Computed values

BN [Fmm2] by rev-vdW-DF2 -> maximum distance from N to its first-shell neighbors 1.450 Å